DFT results

Compound, Symmetry, System, expt., Theory, Remark, Result
ordered AlAs0.5Sb0.5, "R3m, rhombohedral", -, -, LDA, -, calculated E_gap 0.76 eV
δ-HfN, -, under 8 GPa pressure, -, PBE, without LO-TO splitting, top zone-centre optical mode 517 cm-1
Pt3SSe5, P3m1, -, -, rev-vdW-DF2, -, formation energy from the elements -0.39 eV/atom
Ba2HfS4, I4/mmm, +1.5% biaxial strain in the (100) plane, -, PBE, -, calculated E_gap 0.92 eV
Sc2Ge2Te5, "P-3m1, trigonal", +1.6% (0001) biaxial strain, -, HSE06, -, calculated E_gap 1.05 eV
CaSrTi2O6, "Pmm2, orthorhombic", -0.5% (001) biaxial strain, -, PET-OMat-S (machine-learned potential), -, strain energy 0.340 meV atom⁻¹; mean in-plane stress (negative in compression) -0.830 GPa
InSbSe3, "R3m, rhombohedral", -, -, r2SCAN, doubtful: it includes the strain energy of another functional's geometry, formation energy from the elements 0.00 eV/atom
MnSe, -, "2D sheet, cell parameters taken from FeSe", -, PBE, -, mean nearest-neighbour distance 2.387 Å; vertical distance between the top and bottom atoms 3.042 Å; mean Mn-site bond distance (CN = 8) 2.494 Å
PtNi3Ge2Si2, Pm, +3.6% biaxial strain in the (100) plane, -, PET-OMat-S (machine-learned potential), -, mean atomic volume 14.2 Å3/atom
PdSi, "P2_13, cubic", -, -, PBEsol, -, D(E) averaged from about 0.2 eV below to about 0.2 eV above EF 0.316 states/eV per atom; Hill shear modulus 28.88 GPa; isotropic Young's modulus in the Voigt–Reuss–Hill (VRH) scheme 82.08 GPa; C11 194.8 GPa; C12 162.1 GPa; C44 42.22 GPa
Ba3Zr2S4Te3, "I4mm, tetragonal", under 4 GPa pressure, -, PBE, -, (V − V0)/V0 -8.447 %
Na3CuO2, "Ibam, orthorhombic", -2.4% (001) biaxial strain, -, PBEsol, -, longest Cu bond length in the first coordination shell 1.854 Å; strain component in the direction normal to (001) 1.660 %
cubic ReO3, Pm-3m, +1.5% biaxial strain in the (110) plane, "unstrained ReO3 (cubic, Pm-3m): density = 7.424 g/cm³ (293 K, X-ray density)", PBEsol, -, crystallographic density Dx 7.146 g/cm^3; mean nearest-neighbour distance 1.893 Å; shortest O–X distance (X in the first shell) 1.887 Å; longest O bond length in the first coordination shell 1.912 Å; strain component in the direction normal to (110) -1.214 %
PbSe, Cmcm, on the lattice of PbS, "unstrained PbSe (cubic, Fm-3m): band gap = 0.27 eV (300 K)", HSEsol, doubtful, calculated E_gap 0.85 eV
TiS2, "P-3m1, trigonal", +3% (0001) biaxial strain, -, PBE+D3(BJ), -, strain energy 14.99 meV atom⁻¹; mean in-plane stress (negative in compression) 4.736 GPa
H4MnO2Br2, "C2/m, monoclinic", "uniaxial ε_[010] = +3%, ε⊥ = 0", -, r2SCAN+rVV10, not the ground state, harmonic average of the effective mass of holes over crystal directions 1.508 m0; largest atomic spin magnetic moment 4.544 μ_B